DFT results

BN in F-43m, Mg on B's site next to Mg on B's site, charge 0, spin 1, about C2v symmetry, nucleus: B with 4 N at 1.47 to 1.59 Å, 1.47 Å from the atom with the most spin, mean of 2 alike; r²SCAN on HSE06 geometries (remark: probably depends on the cell's size; the sign means little, as η is near 1); ¹¹B nuclear quadrupole coupling eQV_zz/h: 0.52 MHz